Simulation summary

Crystal, Space group, Case, Functional, Remark, Result
AgCuCdGeSe4, No. 82, "point defect H_i, in the growth that favours it most", r2SCAN+rVV10 with HSE06 band edges, -, defect formation energy E^f for a mid-gap Fermi level 1.39 eV
Ba2NbWO6, No. 225, "neutral point defect V_W, W-rich", r2SCAN+U, -, Δμ_tot 4 Bohr magnetons
Ru2P, No. 62, "(100) slab, a half layer of P termination above Ru", DFT (r2SCAN), -, average surface stress (fxx + fyy)/2 (positive in tension) 2.1 N/m
Rb2TbScTe4, P2/m, Zr on Tb's site, r2SCAN+rVV10 with HSE06 band edges, -, "ZPL position for hole capture by a center of charge 0 1.17 eV; dFC (hole capture, initial charge state 0) 0.25 eV; ⟨ħω⟩ (h⁺ capture, initial q = 0) 20 meV; lower-bound Huang-Rhys factor for capture of a hole by the defect with charge 0 12.7; classical barrier height Eb for nonradiative h⁺ capture at q = 0 0.85 eV; PL band maximum ħω_max for radiative capture of a VBM hole in charge state 0 0.92 eV"
beta-PbO, No. 57, "point defect Pb_i, in the growth that favours it most", r2SCAN+rVV10 with HSE06 band edges, further charges may be stable, ΔEf(q = +4) with the Fermi energy at the VBM -1.41 eV; ΔEf(q = +3) with the Fermi energy at the VBM -0.94 eV; ΔEf(q = +2) with the Fermi energy at the VBM -0.33 eV; ΔEf(q = +1) with the Fermi energy at the VBM 1.72 eV; ΔEf(q = 0) with the Fermi energy at the VBM 3.85 eV
CaMgSe2, No. 166, point defect V_Se, hybrid DFT (HSE06), further charges may be stable, (+/2+) defect level above the top of the valence band 1.73 eV; (+/2+) defect level below the bottom of the conduction band 1.64 eV; (0/+) defect level above the top of the valence band 2.34 eV; (0/+) defect level below the bottom of the conduction band 1.03 eV
NdSF, P4/nmm, N on S's site, DD-RSH-CAM, 4f levels left out, (+/2+) defect level above the top of the valence band 1.38 eV; (+/2+) defect level below the bottom of the conduction band 1.27 eV; (-/+) defect level above the top of the valence band 1.54 eV; (-/+) defect level below the bottom of the conduction band 1.10 eV
UPdSn, No. 194, "(0001) slab, U termination above PdSn", DFT (r2SCAN), -, workfunction 2.68 eV
La3CuSiSe7, No. 173, point defect Al_Si, hybrid DFT (HSE06), -, (-/0) defect level above the top of the valence band 0.06 eV; (-/0) defect level below the bottom of the conduction band 2.21 eV
Mg2SnSiP4, I-4, "interstitial H, in the growth that favours it most", r2SCAN with HSE06 band edges, -, ΔEf(q = +1) with the Fermi energy at the VBM 0.23 eV; ΔEf(q = -1) with the Fermi energy at the VBM 3.42 eV
Pb5Ti5O14, No. 1, "point defect F_O, site 1a at 0.42 0.78 0.89, in the growth that favours it most", r2SCAN with HSE06 band edges, further charges may be stable, ΔEf(q = +1) with the Fermi energy at the VBM 0.36 eV
MgCuP, No. 62, "point defect Li_Mg, in the growth that favours it most", r2SCAN with HSE06 band edges, -, ΔEf(q = 0) with the Fermi energy at the VBM 0.10 eV; ΔEf(q = -1) with the Fermi energy at the VBM 0.11 eV
InGaZnO4, No. 10, "(V_Zn + V_Zn) complex, an ordered alloy", PBE0, v_Zn–v_Zn(0) can rearrange into a lower defect; v_Zn–v_Zn can rearrange into a lower defect, (-/0) defect level above the top of the valence band 1.95 eV
Ca(OH)Cl, No. 186, point defect O_i, r2SCAN with HSE06 band edges, -, number of unpaired electrons in the +1 charge state 1; number of unpaired electrons in the 0 charge state 0.00; number of unpaired electrons in the -1 charge state 1; number of unpaired electrons in the -2 charge state 0.00
brownmillerite-type Sr2Co2O5, No. 46, -, r2SCAN+U, -, formation energy from the elements -2.08 eV per atom
cotunnite (PbCl2), No. 62, "(100) slab, Cl termination above Pb and Cl, from the bulk band edges", r2SCAN+rVV10, -, VBM depth below vacuum 7.59 eV